First-principles data

According to CCSD(T)//ωB97X-D3(BJ), the O-loss channel forming TaH⁻ in DEA to gaseous Ta(O)H (remark: not checked against measurements; a ground state's spin is unsure) has a thermochemical threshold at 0 K of 7.20 eV.

At the CCSD(T)//ωB97X-D3(BJ) level, dissociative electron capture by gaseous Ru(OH)2 to form the Ru(OH)⁻ anion and neutral OH (remark: not checked against measurements; a ground state's spin is unsure) shows a thermochemical threshold at 0 K of 2.90 eV.

At the r2SCAN-D4//ωB97X-D3(BJ) level, the gas-phase dissociative electron attachment e⁻ + AlH(NEtMe2) → Al(NEtMe2) + H⁻ (remark: not checked against measurements) shows a thermochemical threshold at 0 K of 2.31 eV.

According to CCSD(T)//ωB97X-D3(BJ), the gas-phase EI fragmentation pathway AsCl2(SH) + e⁻ → [AsCl2]⁺ + SH + 2e⁻ (remark: not checked against measurements) has a thermochemical threshold at 0 K of 11.08 eV.

At the ωB97M-V//ωB97X-D3(BJ) level, the gas-phase dissociative ionization e⁻ + Hf(NMe2)(OH) → Hf(OH)⁺ + NMe2 + 2 e⁻ (remark: not checked against measurements; spin-contaminated) shows a thermochemical threshold at 0 K of 10.27 eV.

According to PBE0-D3(BJ)//ωB97X-D3(BJ), electron-impact dissociative attachment of TaOCl2 gas forming TaOCl and Cl⁻ (remark: not checked against measurements; a ground state's spin is unsure; lacks the spin-orbit correction) has a thermochemical threshold at 0 K of 1.80 eV.

According to B2GP-PLYP-D3(BJ)//ωB97X-D3(BJ), the gas-phase dissociative ionization e⁻ + GeH3(NEt2) → GeH2(NEt2) + H⁺ + 2 e⁻ (remark: not checked against measurements) has a thermochemical threshold at 0 K of 16.85 eV.

At the PBE0-D3(BJ)//ωB97X-D3(BJ) level, the gas-phase dissociative ionization e⁻ + 1,3-C4H6 → CH2CHCHCH + H⁺ + 2 e⁻ (parent molecule: 1,3-butadiene) shows a thermochemical threshold at 0 K of 18.25 eV.